DFT results

Task: estimate the rev-vdW-DF2 result for the decomposition of surface-bound CH$_{3}$CH$_{2}$OH to surface-bound CH$_{2}$CH$_{2}$OH and H on Mo(110) with 2.9 coadsorbed (CH$_{3}$)$_{3}$CN per nm² (surface cell area 1.75 nm²) (remark: this method missed its lab check on clean surfaces' barriers; the clean surface's cell may differ in width).
Answer: energy of the transition state less that on the clean surface, both relative to the gas 0.68 eV

Task: estimate the rev-vdW-DF2 result for NH$_{3}$* → NH$_{2}$* + H* on Ir(211) with 1.6 hfac ligands per nm² preadsorbed (1.82 nm² cell, hfac: hexafluoroacetylacetonate) (remark: this method missed its lab check on clean surfaces' barriers; the clean surface's cell may differ in width).
Answer: energy of the transition state less that on the clean surface, both relative to the gas -0.11 eV

Q: What does RPBE//rev-vdW-DF2 give for the reaction Ru(tmm)(CO)3* → Ru(tmm)(CO)2* + CO* on Ru(10-15) precovered with 2.4 tmm per nm² (1.69 nm² cell, tmm: trimethylenemethane) (remark: the clean surface's value is doubtful)?
A: The energy of the transition state less that on the clean surface, both relative to the gas is 2.94 eV.

Task: estimate the optB88-vdW//rev-vdW-DF2 result for the reaction Al(CH3CH(CH2)CH3)3* → Al(CH3CH(CH2)CH3)2* + CH3CH(CH2)CH3* on Al/Ni-terminated NiAl(110) precovered with 1.8 dmap per nm² (1.64 nm² cell, dmap: 1-dimethylamino-2-propoxide) (remark: the same calculation in rev-vdW-DF2 missed its lab check on clean surfaces' barriers; the layer rearranges into a higher form than its reference, and a lower one may exist; the search may have missed a lower arrangement of the layer; it binds differently on the clean surface).
Answer: energy of the transition state less that on the clean surface, both relative to the gas 0.82 eV

Task: estimate the rev-vdW-DF2 result for the decomposition of surface-bound CH$_{3}$CH$_{2}$OH to surface-bound CH$_{2}$CH$_{2}$OH and H on Rh(111) with 3.0 coadsorbed CH$_{2}$CHCH$_{2}$ per nm² (surface cell area 1.01 nm²) (remark: this method missed its lab check on clean surfaces' barriers; it binds differently on the clean surface).
Answer: energy of the transition state less that on the clean surface, both relative to the gas 0.40 eV

Q: What does rev-vdW-DF2 give for H transfer to the surface (N(CH$_{3}$)$_{2}$* → CH$_{3}$NCH$_{2}$* + H*) on the Si-terminated Mo$_{3}$Si(110) slab with a preadsorbed O layer of 11.8 atoms nm⁻² (surface cell area 1.35 nm²) (remark: this method missed its lab check on clean surfaces' barriers; the layer has a lower arrangement that the search missed; the surface itself rearranges)?
A: The energy of the transition state less that on the clean surface, both relative to the gas is -0.14 eV.

Q: What does RPBE//rev-vdW-DF2 give for the decomposition of adsorbed CH$_{2}$N to adsorbed HCN and adsorbed H on aluminum-terminated θ-CuAl$_{2}$(001) with 8.2 preadsorbed nitrogen atoms per square nanometer (surface cell area 1.46 nm²) (remark: the layer has a lower arrangement that the search missed; the surface itself rearranges; the layer rearranges into a higher form than its reference, and a lower one may exist; the search may have missed a lower arrangement of the layer; may include a further rebuilding of the surface)?
A: The energy of the transition state less that on the clean surface, both relative to the gas is -0.29 eV.

Q: What does rev-vdW-DF2 give for the decomposition of surface-bound Nb(CH$_{3}$)$_{3}$Cl$_{2}$ to surface-bound Nb(CH$_{3}$)$_{3}$Cl and Cl on Si-terminated NbSi$_{2}$(10-12) bearing an Cl precoverage of 7.8 per nm² (surface cell area 1.53 nm²) (remark: this method missed its lab check on clean surfaces' barriers; the layer has a lower arrangement that the search missed; the surface itself rearranges; the layer rearranges into a higher form than its reference, and a lower one may exist; it binds differently on the clean surface)?
A: The energy of the transition state less that on the clean surface, both relative to the gas is 4.33 eV.

Q: What does r2SCAN+rVV10//rev-vdW-DF2 give for the reaction SiH2I2* → SiHI2* + H* on Si-terminated MnP-type RhSi(011) (axes b < a < c) precovered with 12.6 Si per nm² (1.58 nm² cell) (remark: the same calculation in rev-vdW-DF2 missed its lab check on clean surfaces' barriers; the search may have missed a lower arrangement of the layer; it binds differently on the clean surface; the clean surface's value is doubtful)?
A: The energy of the transition state less that on the clean surface, both relative to the gas is 0.44 eV.

Task: estimate the rev-vdW-DF2 result for the dissociation of adsorbed AlH(CH$_{3}$)$_{2}$ into adsorbed AlH(CH$_{3}$) and CH$_{3}$ on Al-terminated Al$_{3}$Ta(110) with 7.2 preadsorbed Br atoms per nm² (surface cell area 1.4 nm²) (remark: this method missed its lab check on clean surfaces' barriers; the layer has a lower arrangement that the search missed; the surface itself rearranges; counts from the reactant's rearranged layer; the top may be too high, as its layer is in a higher form than the reactant's; may include a further rebuilding of the surface; it binds differently on the clean surface).
Answer: energy of the transition state less that on the clean surface, both relative to the gas 0.70 eV

Q: What does r2SCAN+rVV10//rev-vdW-DF2 give for the decomposition of adsorbed Si$_{3}$H$_{8}$ to adsorbed SiH$_{3}$SiH$_{2}$SiH$_{2}$ and adsorbed H on silicon-terminated C54 TiSi$_{2}$(111) with 15.4 preadsorbed fluorine atoms per square nanometer (surface cell area 1.36 nm²) (remark: the same calculation in rev-vdW-DF2 missed its lab check on clean surfaces' barriers; the layer has a lower arrangement that the search missed; the surface itself rearranges; counts from the reactant's rearranged layer; may include a further rebuilding of the surface; it binds differently on the clean surface)?
A: The energy of the transition state less that on the clean surface, both relative to the gas is 1.80 eV.

Task: estimate the RPBE//rev-vdW-DF2 result for the surface step MoI$_{4}$* + H* → MoI$_{3}$* + HI* on Si-terminated tetragonal MoSi$_{2}$(112) with 7.3 H per nm² already adsorbed (surface cell area 1.24 nm²) (remark: the surface itself rearranges; the layer rearranges into a higher form than its reference, and a lower one may exist; the clean surface was searched harder than the layer; only an estimate, as no saddle converged).
Answer: energy of the transition state less that on the clean surface, both relative to the gas 2.10 eV

Q: What does rev-vdW-DF2 give for the surface step Si$_{3}$H$_{8}$* + Br* → SiH$_{3}$SiH$_{2}$SiH$_{2}$* + HBr* on Si-terminated tetragonal WSi$_{2}$(112) with 6.4 Br per nm² already adsorbed (surface cell area 1.24 nm²) (remark: this method missed its lab check on clean surfaces' barriers; the layer has a lower arrangement that the search missed; the barrier may be too high, as the path starts above the reactants' lowest state; the surface itself rearranges; the layer rearranges into a higher form than its reference, and a lower one may exist)?
A: The energy of the transition state less that on the clean surface, both relative to the gas is 1.69 eV.

Q: What does r2SCAN+rVV10//rev-vdW-DF2 give for the reaction SiN(CH3)2* → N(CH3)2* + Si* on Ru/Si-terminated CsCl-type RuSi(110) precovered with 6.2 C per nm² (surface cell area 0.97 nm²) (remark: the same calculation in rev-vdW-DF2 missed its lab check on clean surfaces' barriers; the saddle has no imaginary mode on a rigid slab; the surface itself rearranges; the layer rearranges into a higher form than its reference, and a lower one may exist; may include a further rebuilding of the surface; the barrier may be too low, as DFT didn't follow the whole path; the saddle is mainly another motion than the bond's breaking)?
A: The energy of the transition state less that on the clean surface, both relative to the gas is 0.44 eV.

Task: estimate the RPBE//rev-vdW-DF2 result for H loss from adsorbed AlH(CH$_{3}$)$_{2}$ to give Al(CH$_{3}$)$_{2}$* and H* on Al/Rh-terminated RhAl(110) with 15.8 atoms/nm² of predeposited Al (surface cell area 1.01 nm²) (remark: the surface itself rearranges; the clean surface was searched harder than the layer; the clean surface's value is doubtful).
Answer: energy of the transition state less that on the clean surface, both relative to the gas 1.12 eV

Task: estimate the optB88-vdW//rev-vdW-DF2 result for the reaction Ni(CH2CHCH2)(Cp)* → Ni(cyclo[CCHCHCHCH])(CH2CHCH2)* + H* on Ni/Si-terminated NiSi(111) precovered with 1.7 CH2CHCH2 per nm² (1.16 nm² cell) (remark: the same calculation in rev-vdW-DF2 missed its lab check on clean surfaces' barriers; the barrier may be far too high, as the path may not begin at the reactant's lowest pose; it binds differently on the clean surface).
Answer: energy of the transition state less that on the clean surface, both relative to the gas -0.09 eV